VGeO4 [#59] was studied in DFT-HSE06 (remark: doubtful: it includes the strain energy of another functional's geometry), where its relative energy vs. I41md ordering equals 1.595 meV/atom.

Within DFT-PBEsol, GeSnC [F222] is found to have a relative energy vs. I41md ordering of 7.515 meV/atom.

Within vdW-DF, WSiO4 [#109] (ordered, space group Imm2) (remark: doubtful: it includes the strain energy of another functional's geometry) is found to have a relative energy vs. I41md ordering of -0.110 meV/atom.

Within DFT (LDA), ZrSnO4 [#47] (remark: doubtful: it includes the strain energy of another functional's geometry) is found to have a relative energy vs. I41md ordering of -33.52 meV/atom.

Within MACE-MPA-0 (machine-learned potential), TiVO4 [#65] is found to have a relative energy vs. I41md ordering of 3.498 meV/atom.

Within MS-B86bl, Zr4NO [#47] (remark: doubtful: it includes the strain energy of another functional's geometry) is found to have a relative energy vs. I41md ordering of 1.710 meV/atom.

IrAlO4 [#65] was studied in TM (remark: doubtful: it includes the strain energy of another functional's geometry), where its relative energy vs. I41md ordering equals 54.19 meV/atom.

TiIrO4 [#113] was studied in SevenNet-l3i5 (machine-learned potential), where its relative energy vs. I41md ordering equals 8.846 meV/atom.